{"compound": "alpha-quartz SiO₂", "space_group": "P3₂21", "system": "Nb_Si defect, charge 0, spin 1/2, about C2 symmetry, nucleus: Nb with 4 O at 1.89 to 1.90 Å, part of the defect and with the most spin", "method": "DD-PBE0 on HSE06 geometries", "remark": "transition-metal guests' couplings missed their lab check; the orbital term is left out, and may be large", "axial ⁹³Nb hyperfine coupling b (A∥ = a + 2b) [MHz]": 74.9}
{"compound": "C54 TiSi2(001) / about 10 Å of melt-quenched TiN / C54 TiSi2(001) junction", "system": "the lowest in energy of 3 small samples, listed from the bottom up, close-packed rows parallel, with a the shortest axis and c the longest", "method": "r2SCAN + Landauer transport", "remark": "this method missed its lab check on sharp joins of pure metals; a learned potential made the glass", "specific resistance [fΩ m²]": 5.85, "mean electron reflection probability [%]": 75.9, "Landauer conductance per area [×10¹⁵ S/m²]": 0.1298}
{"compound": "AlI4 adsorbed on Al-terminated Al3Ti(110)", "method": "rev-vdW-DF2", "remark": "a pose with a barely broken bond is lower; some starts fell apart, so it may be short-lived", "net Bader charge on the adsorbate [e]": -0.75, "work function change on adsorption (one adsorbate per 1.4 nm²) [eV]": 0.62, "highest harmonic wavenumber of the adsorbate [cm-1]": 374}
{"compound": "the gas-phase dissociation Ag(OH) → Ag + OH", "method": "PBE0-D3(BJ)//ωB97X-D3(BJ)", "remark": "not checked against measurements", "bond dissociation energy at 0 K [eV]": 2.19}
{"compound": "(2×1)-reconstructed silicon (100) surface with one fluorine atom bonded to each dimer atom", "system": "one impact of a neutral 25 eV Ar atom, incident along the normal, aimed at a point 0.1 Å from the highest Si atom, on a line that passes 0.59 Å from F 1.5 Å above the top and 0.10 Å from Si at the top, slab at 0 K, at the moment of the greatest force on the projectile", "method": "r2SCAN molecular dynamics", "remark": "one trajectory, not a mean", "force on the projectile [eV/Å]": 26.4, "distance from the projectile to the nearest F atom [Å]": 1.59, "depth of the projectile (below the host's highest atom, negative above it) [Å]": -2.63, "kinetic energy of the projectile [eV]": 11.20}
{"compound": "surface-bound CH₃NCNCH₃ on silicon-terminated CoSi₂(111)", "method": "RPBE//rev-vdW-DF2", "remark": "the same calculation in rev-vdW-DF2 missed its lab check on binding energies", "harmonic free energy of adsorption at 10 Pa (200 °C) [eV]": 0.17, "harmonic free energy of adsorption at 10 Pa (300 °C) [eV]": 0.47, "harmonic free energy of adsorption at 10 Pa (400 °C) [eV]": 0.76}
{"compound": "bixbyite In2O3", "space_group": "Ia-3", "system": "interstitial N, charge 0, spin 1/2, about C1 symmetry, nucleus: In with 5 O at 2.11 to 2.21 Å and 1 N at 2.40 Å, 2.4 Å from the atom with the most spin", "method": "HSE", "net spin on the atom (in its Voronoi cell) [electrons]": 0.028, "net s spin on the atom (in its PAW sphere) [electrons]": 0.008, "net p spin on the atom (in its PAW sphere) [electrons]": 0.012, "net d spin on the atom (in its PAW sphere) [electrons]": 0.010}
{"compound": "an isolated pair of neutral O and Tl atoms", "system": "lowest electronic state found, classical scattering by the repulsive part of the potential, O striking Tl at rest, by laboratory energy", "method": "scalar-relativistic r2SCAN", "remark": "not checked against measurements", "nuclear stopping cross section (at 108 eV) [eV Å²]": 47.1, "nuclear stopping cross section (at 323 eV) [eV Å²]": 85.7, "nuclear stopping cross section (at 1078 eV) [eV Å²]": 147, "nuclear stopping cross section (at 3235 eV) [eV Å²]": 212}
{"compound": "Si₀.₅Ge₀.₅(100)-(2×1) slab with every dimer atom bonded to a single Cl", "system": "etch step Cl2(g) → Cl (held as an anion, near the surface but with no covalent bond to it) + Cl (on the site's own Si and its neighbour Ge), with the surface's Si-Ge parted (the first reaction of Cl2 near the Si-Si back bond of (*Ge)(*GeCl)(*Si)SiCl), surface unit cell of 1.22 nm²", "method": "rev-vdW-DF2//r2SCAN+rVV10", "remark": "not checked against measurements; one random arrangement of the alloy", "adsorption energy before reaction (negative if bound) [eV]": -0.19, "reaction energy (from the separated reactants to the product) [eV]": -0.27}
{"compound": "bare Mo(110)", "system": "bis(acetylacetonato)dioxomolybdenum adsorbed on a full inhibitor layer of aniline (bound by aniline → C6H6N* + ½ H2; 2.6 per nm²), 1.54 nm² cell", "method": "transition-state theory on rev-vdW-DF2//r2SCAN+rVV10", "remark": "not checked against measurements; with estimated vibrations", "Arrhenius activation energy of molecular desorption (250 °C) [eV]": 0.91, "log10 of the rate constant of molecular desorption in s⁻¹ (150 °C)": 7.7, "log10 of the rate constant of molecular desorption in s⁻¹ (250 °C)": 9.8, "log10 of the rate constant of molecular desorption in s⁻¹ (350 °C)": 11.2}
{"compound": "amorphous-phase InGaZnO₄", "system": "O atom (bonded to 1 In, 1 Ga and 2 Zn; 2.34 Å from the defect) at interstitial H (charge -1; as H on metal; nearest metals Zn at 1.6 Å, Zn at 1.8 Å, Ga at 2.6 Å, Zn at 2.7 Å and In at 3.2 Å)", "method": "HSE06 on r2SCAN geometries", "remark": "such values missed their lab check; a learned potential made the glass; usually not the lowest form at this charge", "quadrupole coupling C_Q of ¹⁷O [MHz]": -3.13}
{"compound": "wurtzite-structure GaN containing 12.5 at.% zinc and 12.5 at.% titanium relative to total cations", "system": "zero external stress, random alloy modelled by one Ga₃₆Zn₆Ti₆N₄₈ SQS", "method": "r²SCAN", "remark": "not checked against measurements", "lattice constant a [Å]": 3.211, "lattice constant c [Å]": 5.187}
{"compound": "a-InGaZnO (In:Ga:Zn = 2:2:1)", "system": "O atom (neighbours Ga at 1.88 Å (which has 4 O), Zn at 1.96 Å (4 O), In at 2.06 Å (6 O)), melt-quench model no. 4, without defects, 1 eV smearing, energy calibration from the experimental ZnO peak position", "method": "LAK with a full core hole on r2SCAN geometries", "remark": "not checked against measurements; a learned potential made the glass", "peak cross-section of the O K-edge absorption (1st of 4 peaks) [Mb]": 0.94, "peak cross-section of the O K-edge absorption (2nd of 4 peaks) [Mb]": 0.80, "peak cross-section of the O K-edge absorption (3rd of 4 peaks) [Mb]": 0.64, "peak cross-section of the O K-edge absorption (4th of 4 peaks) [Mb]": 0.36}
{"compound": "O vacancy in a stack of orthorhombic Hf0.5Zr0.5O2 between W(001) electrodes with 6.0 more O per nm²", "system": "7.5×10¹³ defects/cm² in orthorhombic Hf₀.₅Zr₀.₅O₂, on sites bonded to 2 Hf and 1 Zr, 3.9 Å from the electrode's outermost atomic layer at interface 2", "method": "r²SCAN", "remark": "one site in one model; includes a wider rearrangement of the stack; only its sign was checked against measurements", "shift of the electron barrier (positive if the effective work function rises) [eV]": 0.04}
{"compound": "Mo-site Hf in free-standing 2H-MoTe₂ single layer", "method": "HSE", "remark": "such sites, shapes and spins missed their lab check", "distance from the Hf atom to its nearest neighbour, Te (charge +1) [Å]": 2.83, "Bader charge of the Hf atom (charge +1) [e]": 1.71, "distance from the Hf atom to its nearest neighbour, Te (charge 0) [Å]": 2.81, "Bader charge of the Hf atom (charge 0) [e]": 1.69, "net spin moment (charge -1) [μB]": 1, "distance from the Hf atom to its nearest neighbour, Te (charge -1) [Å]": 2.80}
{"compound": "TiCl₄ on GaN(0001) where each top Ga atom carries either NH₂ (three in four) or NH₃ (one in four)", "system": "adsorbed as the whole molecule, 0.95 per square nanometre", "method": "r2SCAN+rVV10", "remark": "the slab has an unscreened polarization field", "shortest nonbonded distance from adsorbate Ti to surface N [Å]": 3.73, "largest change in Ti-Cl bond length on adsorption [Å]": 0.007}